BaAu2SiTe3Se [Cm]
functional: LDA
remark: doubtful: the gap is so narrow that the bands may be inverted
electron effective mass m*: 0.08 m_e

MgCdZn$_3$O$_5$ [R3m]
functional: r2SCAN
electron effective mass m*: 0.21 m_e

Ga$_3$Al$_2$AsP$_4$ [Imm2]
functional: LDA
remark: doubtful
electron effective mass m*: 0.35 m_e

K$_2$GeSeTe [P2$_1$/m]
functional: r2SCAN
electron effective mass m*: 0.33 m_e

AlGa3Sb3As [Pm]
functional: HSE06
electron effective mass m*: 0.08 m_e

CuSiSbS [R3m]
functional: TASK
electron effective mass m*: 0.25 m_e

ScPdAs [F-43m]
functional: PBEsol
remark: doubtful: two programs disagree under PBEsol
electron effective mass m*: 0.55 m_e

BaCa$_3$O$_4$ [P4/mmm]
functional: PBEsol
remark: doubtful
electron effective mass m*: 0.54 m_e

In$_2$Al$_3$GaP$_6$ [P1]
functional: SCAN+rVV10
electron effective mass m*: 0.34 m_e

HfSnGe2O8 [Pmmm]
functional: vdW-DF3-opt1
electron effective mass m*: 0.26 m_e

PtSnS$_2$Se [C2/m]
functional: HSE06
electron effective mass m*: 0.37 m_e

Ca$_2$NBr [R3m]
functional: r2SCAN
electron effective mass m*: 0.89 m_e

Cs$_2$InGaSe$_4$ [C2]
functional: PBEsol
electron effective mass m*: 0.27 m_e

ScGaAl$_2$N$_4$ [Pmm2]
functional: r2SCAN
electron effective mass m*: 0.54 m_e

K$_2$NaVO$_8$ [I-42m]
functional: PBEsol
electron effective mass m*: 3.82 m_e

ZnIn2SSe3 [P1]
functional: r2SCAN
electron effective mass m*: 0.16 m_e

Al$_8$NP$_7$ [P-4m2]
functional: AM05
electron effective mass m*: 0.27 m_e

MgPb4S5 [Immm]
functional: PBEsol
electron effective mass m*: 0.21 m_e

Al$_2$Ga$_2$SbAs$_3$ [Pmm2]
functional: r2SCAN
electron effective mass m*: 0.15 m_e

Sr$_2$ScSbO$_6$ [R-3]
functional: N12
electron effective mass m*: 0.64 m_e

ZnSnS$_2$ [C2/m]
functional: HSE06
remark: doubtful
electron effective mass m*: 0.17 m_e

CsKPdH$_2$ [I4mm]
functional: r2SCAN
electron effective mass m*: 0.41 m_e

AlIn$_2$GaTe$_2$SeS [Cm]
functional: HSE06+D3(BJ)
electron effective mass m*: 0.32 m_e

Be2Si2N3Sb [C2]
functional: r2SCAN
remark: doubtful
electron effective mass m*: 0.69 m_e